crystal, space group, case, functional, remark, result
PtNi₂Si₄, "R3̄m, #166", "(112̄0) facet, slab thickness = 5.5 Å", GGA-PBEsol, doubtful, D(E) averaged from about 0.2 eV below to about 0.2 eV above EF 0.312 states/eV per atom
Ti₅Ru₄Rh, "P4/mmm, #123", "(101) facet, slab thickness = 12.0 Å", r2SCAN meta-GGA, -, D(E) averaged from about 0.2 eV below to about 0.2 eV above EF 0.656 states/eV per atom
Zr₃O, "P6₃22, #182", -, BEEF-vdW, -, D(E) averaged from about 0.2 eV below to about 0.2 eV above EF 0.714 states/eV per atom
CeRuSn, C2/m, -, DFT-LDA, "doubtful: the average over energy may be far from the value at the Fermi level itself, and can even change the other way", D(E) averaged from about 0.2 eV below to about 0.2 eV above EF 1.273 states/eV per atom
MgYPdAu, -, "slab model of the (110) surface, roughly 12 Å in thickness, outermost Au sites occupied by Ag", WC, -, D(E) averaged from about 0.2 eV below to about 0.2 eV above EF 0.603 states/eV per atom
Th₂Al₂C₃, "Pnnm, #58", "(010) facet, slab thickness = 17.3 Å", HSE06 hybrid DFT, -, D(E) averaged from about 0.2 eV below to about 0.2 eV above EF 0.129 states/eV per atom
ScAuAg, "I4mm, #107", "(110) facet, slab thickness = 9.9 Å", HSE06 hybrid DFT, -, D(E) averaged from about 0.2 eV below to about 0.2 eV above EF 0.478 states/eV per atom
Ti4RuPd, P4/mmm, "(110) surface, 8.6 Å film", vdW-DF, -, D(E) averaged from about 0.2 eV below to about 0.2 eV above EF 1.180 states/eV per atom
Ni₂AuInSb, "P3m1, #156", "(112̄0) facet, slab thickness = 4.2 Å", r²SCAN+rVV10, doubtful, D(E) averaged from about 0.2 eV below to about 0.2 eV above EF 0.780 states/eV per atom
Mg2Y3In, P4/mmm, "(110) surface, 10.6 Å film", HSE06 hybrid DFT, -, D(E) averaged from about 0.2 eV below to about 0.2 eV above EF 0.944 states/eV per atom
Hf5TaFe4, P4/mmm, "(110) surface, 8.8 Å film", r2SCAN meta-GGA, -, D(E) averaged from about 0.2 eV below to about 0.2 eV above EF 0.818 states/eV per atom
Pd₄AgO₈, "C2/m, #12", "(110) facet, slab thickness = 15.6 Å", HSE12s, -, D(E) averaged from about 0.2 eV below to about 0.2 eV above EF 0.288 states/eV per atom
Hf₂CrB₆, "P6/mmm, #191", "(101̄0) facet, slab thickness = 13.8 Å", HSE06 hybrid DFT, -, D(E) averaged from about 0.2 eV below to about 0.2 eV above EF 0.196 states/eV per atom; degree of spin polarisation around EF -7.26 %; maximum local spin moment 2.691 Bohr magnetons
MgPdAu6, Fmmm, "(110) surface, 7.0 Å film", GGA-PBEsol, -, D(E) averaged from about 0.2 eV below to about 0.2 eV above EF 0.397 states/eV per atom
MnAuAg, "I4mm, #107", "(110) facet, slab thickness = 4.7 Å", HSE06 hybrid DFT, -, D(E) averaged from about 0.2 eV below to about 0.2 eV above EF 0.360 states/eV per atom; degree of spin polarisation around EF -8.90 %; maximum local spin moment 4.590 Bohr magnetons
MgSc₄Al₅, "P4/mmm, #123", "(101) facet, slab thickness = 12.5 Å", HSE06 hybrid DFT, -, D(E) averaged from about 0.2 eV below to about 0.2 eV above EF 0.448 states/eV per atom
CsCuF₃, "P4/mbm, #127", -, EV93, -, D(E) averaged from about 0.2 eV below to about 0.2 eV above EF 0.284 states/eV per atom; degree of spin polarisation around EF 13.61 %; maximum local spin moment 0.290 Bohr magnetons
Zr₄TaS₁₀, "C2/m, #12", "two-dimensional crystal, 2L", DFT-LDA, -, D(E) averaged from about 0.2 eV below to about 0.2 eV above EF 0.296 states/eV per atom
RhCo₃Pt, "R3m, #160", "(112̄0) facet, slab thickness = 5.2 Å", GGA-PBEsol, -, D(E) averaged from about 0.2 eV below to about 0.2 eV above EF 1.259 states/eV per atom; degree of spin polarisation around EF -40.68 %; maximum local spin moment 1.991 Bohr magnetons
Y₂AuAg₃, "P4mm, #99", "(110) facet, slab thickness = 5.2 Å", r²SCAN+SOC, -, D(E) averaged from about 0.2 eV below to about 0.2 eV above EF 0.829 states/eV per atom
La₅NS₄, "R3̄m, #166", "(112̄0) facet, slab thickness = 6.0 Å", r2SCAN meta-GGA, -, D(E) averaged from about 0.2 eV below to about 0.2 eV above EF 0.512 states/eV per atom
La₂AuAl₆Ge₄, "R3̄m, #166", "(101̄1) facet, slab thickness = 11.0 Å", GAM, doubtful, D(E) averaged from about 0.2 eV below to about 0.2 eV above EF 0.438 states/eV per atom
CaMgGa₂Al, -, "slab model of the (100) surface, roughly 11 Å in thickness, outermost Al sites occupied by In", DFT-LDA, -, D(E) averaged from about 0.2 eV below to about 0.2 eV above EF 0.433 states/eV per atom
TiHg, -, "slab model of the (101) surface, roughly 14 Å in thickness, outermost Hg sites occupied by Ag", GGA-PBEsol, doubtful, D(E) averaged from about 0.2 eV below to about 0.2 eV above EF 1.098 states/eV per atom; degree of spin polarisation around EF 2.49 %; maximum local spin moment 0.880 Bohr magnetons